Compound, Case, Functional, Remark, Result
amorphous InGaZnO4 (a-InGaZnO4), "Zn atom (neighbours O at 1.92, 1.94 and 1.99 Å; nearest metal Ga at 2.90 Å; 4.47 Å from the defect) with the most spin in its sphere at an O vacancy holding one H (charge 0; as H on metal; the missing O was bonded to 3 In and 1 Ga; nearest metals Ga at 1.7 Å, In at 2.0 Å, In at 2.3 Å, In at 2.5 Å and Ga at 3.4 Å)", HSE06 on r2SCAN geometries, a learned potential made the glass; this form is never the stable one in HSE06, s-like net spin within the atom's PAW radius 0.078 electrons; l = 1 projected spin population in the atom's PAW augmentation sphere 0.062 electrons; local d spin magnetization in the PAW sphere -0.001 electrons
amorphous Ga-Zn oxide (Ga:Zn = 1:1), "O atom (neighbours Ga at 1.86 Å (which has 3 O), Ga at 1.89 Å (4 O), Zn at 2.02 Å (4 O); 3.23 Å from the defect) at an O vacancy holding one H (charge 0; as H on metal; the missing O was bonded to 2 Ga and 1 Zn; nearest metals Zn at 1.8 Å, Ga at 1.9 Å, Ga at 2.1 Å, Zn at 3.4 Å and Ga at 3.5 Å)", LAK on r2SCAN geometries, a learned potential made the glass; this form is never the stable one in HSE06, s-like net spin within the atom's PAW radius 0.005 electrons; l = 1 projected spin population in the atom's PAW augmentation sphere 0.048 electrons
non-crystalline In-Ga oxide of metal composition In:Ga = 2:1, "O atom (neighbours Ga at 1.89 Å (which has 5 O), In at 2.11 Å (4 O), In at 2.23 Å (6 O); 2.55 Å from the defect) at an O vacancy (charge +1; the missing O was bonded to 4 In; nearest metals In at 2.1 Å, In at 2.1 Å, In at 2.4 Å, In at 2.4 Å and Ga at 3.8 Å)", r²SCAN, a learned potential made the glass; it may ionize in a larger cell, s-like net spin within the atom's PAW radius 0.007 electrons; l = 1 projected spin population in the atom's PAW augmentation sphere 0.053 electrons
amorphous 2:3:1 indium-gallium-zinc oxide, "H atom (neighbours In at 1.80 Å (which has 4 O), Zn at 1.92 Å (4 O); nearest O at 2.66 and 2.70 Å) at an O vacancy holding one H (charge 0; as H on metal; the missing O was bonded to 1 In, 1 Ga and 1 Zn; nearest metals In at 1.9 Å, Zn at 2.1 Å, Ga at 2.3 Å, In at 3.3 Å and In at 3.4 Å)", r²SCAN, a learned potential made the glass; it may ionize in a larger cell; this form is never the stable one in HSE06, s-like net spin within the atom's PAW radius 0.050 electrons
non-crystalline Ga-Zn oxide of metal composition Ga:Zn = 5:1, "O atom (neighbours Ga at 1.83 Å (which has 4 O), Ga at 1.88 Å (3 O), Zn at 2.09 Å (4 O); 2.89 Å from the defect) at an O vacancy (charge +1; the missing O was bonded to 3 Ga; nearest metals Ga at 1.6 Å, Ga at 2.3 Å, Ga at 2.5 Å, Ga at 2.9 Å and Ga at 3.3 Å)", LAK on r2SCAN geometries, a learned potential made the glass; it may ionize in a larger cell; this form is never the stable one in HSE06, s-like net spin within the atom's PAW radius 0.007 electrons; l = 1 projected spin population in the atom's PAW augmentation sphere 0.057 electrons
amorphous 1:1:2 indium-gallium-zinc oxide, "H atom (neighbours Zn at 1.67 Å (which has 4 O), Zn at 1.71 Å (4 O); nearest O at 2.35 and 2.45 Å) at interstitial H (charge 0; as H on metal; nearest metals Zn at 1.7 Å, Zn at 1.7 Å, Ga at 2.7 Å, Zn at 3.1 Å and In at 3.2 Å)", r²SCAN, a learned potential made the glass; the structure isn't a minimum in HSE06; this form is never the stable one in HSE06, s-like net spin within the atom's PAW radius 0.143 electrons
amorphous 1:3:6 indium-gallium-zinc oxide, "O atom (neighbours Ga at 1.86 Å (which has 3 O), Ga at 1.87 Å (4 O), Zn at 1.95 Å (5 O); 3.17 Å from the defect) at an O vacancy (charge +1; the missing O was bonded to 1 In, 1 Ga and 1 Zn; nearest metals Ga at 2.1 Å, In at 2.1 Å, Zn at 2.5 Å, Zn at 3.2 Å and Ga at 3.4 Å)", LAK on r2SCAN geometries, a learned potential made the glass; this form is never the stable one in HSE06, s-like net spin within the atom's PAW radius 0.006 electrons; l = 1 projected spin population in the atom's PAW augmentation sphere 0.035 electrons
non-crystalline In-Ga oxide of metal composition In:Ga = 1:5, "In atom (neighbours O at 2.09, 2.12, 2.16, 2.19 and 2.29 Å; nearest metal Ga at 3.05 Å; 5.21 Å from the defect) at an O vacancy holding one H (charge 0; as H on metal; the missing O was bonded to 3 Ga; nearest metals Ga at 1.8 Å, Ga at 2.0 Å, Ga at 2.7 Å, Ga at 3.1 Å and Ga at 3.4 Å)", LAK on r2SCAN geometries, a learned potential made the glass; this form is never the stable one in HSE06, s-like net spin within the atom's PAW radius 0.002 electrons; l = 1 projected spin population in the atom's PAW augmentation sphere -0.001 electrons; local d spin magnetization in the PAW sphere 0.000 electrons